AlAs (F-43m), C on As's site at the As core of the 90° Shockley partial, Burgers vector 1/6⟨112⟩, line along ⟨110⟩, glide plane (111), core structure: glide set, with the double-period reconstruction, one defect per 16.1 Å of line / r2SCAN / nearest-neighbor distance of C in bulk, q = -1 2.02 Å / net charge on the carbon atom from Löwdin population analysis, for the bulk defect with total charge -1 -1.05 e